{"formula": "HfGe3Si2N8", "sg": "R3m", "case": "V_N^{0} defect (next to 3 Ge and 1 Si), 28-atom supercell, elemental reference states", "xc": "PET-OMat-S (machine-learned potential)", "formation energy [eV]": 2.73}
{"formula": "GaIn3N2As2", "sg": "Cm", "case": "H_i^{0} defect, 48-atom supercell, elemental reference states", "xc": "PBEsol", "formation energy [eV]": -0.05}
{"formula": "Ga4Zn3MgBa2", "sg": "P-4m2", "case": "V_Zn^{0} defect (5-fold site), 30-atom supercell, elemental reference states", "xc": "HSE06", "remark": "doubtful: it includes the strain energy of another functional's geometry", "formation energy [eV]": 1.19}
{"formula": "Ti3Mo2Al", "sg": "P4/mmm", "case": "neutral Al-on-Mo antisite, 24-atom cell, from the pure elements", "xc": "r²SCAN", "formation energy [eV]": -1.13}
{"formula": "W3TaS3Se5", "sg": "Pm", "case": "V_S^{0} defect (site 1 of 3), 24-atom supercell, elemental reference states", "xc": "PET-OMat-S (machine-learned potential)", "remark": "doubtful: it includes the strain energy of another functional's geometry", "formation energy [eV]": 3.36}
{"formula": "MoNb14Ta", "sg": "P4/mmm", "case": "V_Nb^{0} defect (site 2 of 5), 32-atom supercell, elemental reference states", "xc": "PBEsol", "formation energy [eV]": 2.60}
{"formula": "Sn2Pb5S5Se2", "sg": "Cm", "case": "V_S^{0} defect (site 5 of 5), 42-atom supercell, elemental reference states", "xc": "PET-OMat-S (machine-learned potential)", "formation energy [eV]": 1.85}
{"formula": "Pd3Te8", "sg": "R-3", "case": "V_Pd^{0} defect, 33-site supercell, μ_Pd at the Pd-rich limit", "xc": "PET-OMAD-S (machine-learned potential)", "formation energy [eV]": 1.41}
{"formula": "Hf2Se3Te", "sg": "P3m1", "case": "neutral Se vacancy (site 4 of 6), 36-atom cell, from the pure elements", "xc": "r²SCAN+D3(BJ)", "formation energy [eV]": 4.26}
{"formula": "GaFeV2", "sg": "Ama2", "case": "Fe_V^{0} defect (site 1 of 2), 32-atom supercell, elemental reference states", "xc": "PBEsol", "formation energy [eV]": 0.29}
{"formula": "Mg3Cd4ZnO8", "sg": "Pmm2", "case": "neutral Cd vacancy (site 2 of 3), 32-atom cell, from the pure elements", "xc": "PBEsol", "formation energy [eV]": 3.39}
{"formula": "WNb2TaS8", "sg": "R3m", "case": "V_S^{0} defect (site 6 of 8), 36-atom supercell, elemental reference states", "xc": "vdW-DF-cx", "remark": "doubtful: it includes the strain energy of another functional's geometry", "formation energy [eV]": 2.97}
{"formula": "Co4LaCa", "sg": "F-43m", "case": "La_Ca^{0} defect, 24-atom supercell, elemental reference states", "xc": "HSE06", "remark": "doubtful: it includes the strain energy of another functional's geometry", "formation energy [eV]": -1.43}
{"formula": "Pt7Ir", "sg": "Fm-3m", "case": "V_Pt^{0} defect (next to 12 Pt), 32-site supercell, μ_Pt at the Pt-rich limit", "xc": "HSE06", "remark": "doubtful: it includes the strain energy of another functional's geometry", "formation energy [eV]": 0.44}
{"formula": "Bi2PtSr6", "sg": "P-62m", "case": "Pt_Bi^{0} defect, 27-atom supercell, elemental reference states", "xc": "r²SCAN+SOC", "remark": "doubtful: it includes the strain energy of another functional's geometry", "formation energy [eV]": 1.16}
{"formula": "barium metatantalate", "sg": "P4/mmm", "case": "V_O^{0} defect (6-fold site), 36-atom supercell, elemental reference states", "xc": "PBEsol", "formation energy [eV]": 5.77}
{"formula": "Y5S6", "sg": "C2/m", "case": "V_Y^{0} defect (site 2 of 3), 33-site supercell, μ_S at the S-rich limit", "xc": "r²SCAN", "formation energy [eV]": -3.01}
{"formula": "TaNbCo2Cu2", "sg": "Cm", "case": "neutral Cu vacancy (next to 1 Co and 5 Cu), 36-atom cell, from the pure elements", "xc": "r²SCAN+rVV10", "formation energy [eV]": 1.54}
{"formula": "AlGa6As5Sb2", "sg": "I-4m2", "case": "V_As^{0} defect (site 3 of 3), 28-atom supercell, elemental reference states", "xc": "BEEF-vdW", "remark": "doubtful: it includes the strain energy of another functional's geometry", "formation energy [eV]": 2.38}
{"formula": "SrMg2ScAu4", "sg": "R-3m", "case": "neutral Au-on-Mg antisite, 32-atom cell, from the pure elements", "xc": "MACE-MPA-0 (machine-learned potential)", "formation energy [eV]": 0.45}
{"formula": "kieserite-type H2NiSeO5", "case": "V_O^{0} defect (next to 2 H), 36-atom supercell, elemental reference states", "xc": "rSCAN", "remark": "doubtful: it includes the strain energy of another functional's geometry", "formation energy [eV]": 4.27}
{"formula": "Ag5Al7", "sg": "P2/m", "case": "neutral Ag-on-Al antisite (next to 2 Ag and 10 Al), 24-atom cell, Al-rich", "xc": "r²SCAN", "remark": "doubtful", "formation energy [eV]": -0.01}
{"formula": "Y2PTe", "sg": "R-3m", "case": "V_P^{0} defect, 28-atom supercell, elemental reference states", "xc": "r²SCAN", "formation energy [eV]": 4.63}
{"formula": "Ta2WTi2C5", "sg": "R3m", "case": "V_C^{0} defect (next to 3 Ta and 3 W), 40-atom supercell, elemental reference states", "xc": "r²SCAN+SOC", "remark": "doubtful: it includes the strain energy of another functional's geometry", "formation energy [eV]": -0.34}
{"formula": "Sn5Mg", "sg": "P-62m", "case": "V_Sn^{0} defect (next to 2 Mg and 10 Sn), 36-site supercell, μ_Mg at the Mg-rich limit", "xc": "SevenNet-0 (machine-learned potential)", "formation energy [eV]": 0.12}
{"formula": "InSc4GeC2", "sg": "P-6m2", "case": "Ge_C^{0} defect, 32-atom supercell, elemental reference states", "xc": "HSE06", "remark": "doubtful: it includes the strain energy of another functional's geometry", "formation energy [eV]": 2.59}
{"formula": "Ru6TaTi", "sg": "P4/mmm", "case": "C_i^{0} defect, 32-atom supercell, elemental reference states", "xc": "AM05", "remark": "doubtful: it includes the strain energy of another functional's geometry", "formation energy [eV]": -1.06}
{"formula": "GaMn2W", "sg": "Fm-3m", "case": "V_Mn^{0} defect, 32-atom supercell, elemental reference states", "xc": "PBEsol", "formation energy [eV]": 1.42}
{"formula": "Zn3Rh2IrZr3", "sg": "P31m", "case": "V_Rh^{0} defect, 27-atom supercell, elemental reference states", "xc": "optB88-vdW", "remark": "doubtful: it includes the strain energy of another functional's geometry", "formation energy [eV]": 2.48}
{"formula": "Lu2O2S", "sg": "P-3m1", "case": "neutral O interstitial, 30-atom cell, from the pure elements", "xc": "SCAN+rVV10", "remark": "doubtful: it includes the strain energy of another functional's geometry", "formation energy [eV]": -0.53}
{"formula": "Ti5Te8", "sg": "C2/m", "case": "V_Ti^{0} defect (7-fold site), 26-site supercell, μ_Te at the Te-rich limit", "xc": "r²SCAN+SOC", "remark": "doubtful: it includes the strain energy of another functional's geometry", "formation energy [eV]": -0.12}
{"formula": "SnAg6Sb", "sg": "P4/mmm", "case": "V_Sn^{0} defect, 32-atom supercell, elemental reference states", "xc": "AM05", "remark": "doubtful: it includes the strain energy of another functional's geometry", "formation energy [eV]": 1.47}